With DFT (PBEsol), we obtain for a (11-20) film of InAlN2 (about 8 Å thick (on the ordered crystal's own axes), with Ga for the outermost In) a calculated smallest direct gap of 1.292 eV.
With DFT (PBEsol), we obtain for a (010)-oriented surface of TiGeO4 in #65 (t_film = 9.6 Å) a mean distance to the nearest neighbour of 1.881 Å, a distance between the film's outermost nuclei of 8.926 Å and a shortest distance between two atoms of 1.812 Å.
Calculations on a (010)-oriented surface of Ta2O5 in #65 (t_film = 6.5 Å) with r2SCAN+rVV10 yield an ionization potential of 5.86 eV.
With EAM (force field), we obtain for a (100)-oriented surface of η2-AlCu (t_film = 6.0 Å) a surface energy of 1.54 J/m².